Calculated properties

We ran RPBE//rev-vdW-DF2 on the overall reaction RuO4(g) + 4 CH3CH(CH3)OH(g) → Ru(s) + 4 CH3C(CH3)O(g) + 4 H2O(g) (remark: this method missed its lab check, putting depositions too far uphill) and found that its electronic reaction energy is -3.63 eV, its reaction free energy with each gas at 1 bar (200 °C) is -6.43 eV, its reaction free energy with each gas at 1 bar (300 °C) is -6.96 eV and its reaction free energy with each gas at 1 bar (400 °C) is -7.50 eV.

We ran optB88-vdW//rev-vdW-DF2 on the overall reaction Mo(CH2CHCHCH2)3(g) + 6 N2H4(g) → Mo(s) + 12 HCN(g) + 15 H2(g) (remark: this method missed its lab check, putting depositions too far uphill) and found that its electronic reaction energy is 12.08 eV, its reaction free energy with each gas at 1 bar (200 °C) is -5.35 eV, its reaction free energy with each gas at 1 bar (300 °C) is -8.15 eV and its reaction free energy with each gas at 1 bar (400 °C) is -11.00 eV.